Simulation summary

low-density amorphous structure of InGaZnO4 at 4.75 grams per cubic centimetre, O atom (bonded to 1 In, 1 Ga and 1 Zn at 1.82 to 2.19 Å), defect-free, quenched sample 1 / r2SCAN (remark: such values missed their lab check; a learned potential made the glass) / quadrupole coupling C_Q of ¹⁷O 5.23 MHz / field-gradient asymmetry η 0.26